Calculated properties

| Formula | Method | Remark | Result |
|---|---|---|---|
| the reaction AlH(CH3)2Cl* + RuCl3* → Ru(CH3)Cl3* + AlH(CH3)Cl* on Al-terminated RuAl(100) | harmonic transition-state theory on RPBE//rev-vdW-DF2 | the barrier may be too low, as DFT didn't follow the whole path | log10 of the site-normalized backward rate constant in s⁻¹ at unit coverages, 300 °C 5.0 |
| AlH(CH3)2Cl* fragmentation step giving AlH(CH3)Cl* + CH3* on a θ-CuAl2(001) slab terminated by Al | harmonic transition-state theory on RPBE//rev-vdW-DF2 | - | log10 of the site-normalized backward rate constant in s⁻¹ at unit coverages, 300 °C 5.2 |
| step NH2* + O* → NH* + OH* on the Ru/Si-terminated (110) facet of RuSi in the CsCl structure | harmonic transition-state theory on r²SCAN+rVV10//rev-vdW-DF2 | the same calculation in rev-vdW-DF2 missed its lab check on barriers | log10 of the site-normalized backward rate constant in s⁻¹ at unit coverages, 300 °C 8.1 |
| SiH2I2* -> SiHI2* + H* on δ-Ni2Si(100) with Ni termination, in the b < a < c setting | harmonic transition-state theory on r²SCAN+rVV10//rev-vdW-DF2 | the same calculation in rev-vdW-DF2 missed its lab check on barriers; it probably has a faster way to split | log10 of the site-normalized backward rate constant in s⁻¹ at unit coverages, 300 °C 7.8; log10 of the fraction of gas-phase collisions with the surface that lead to reaction at 300 °C 0.0 |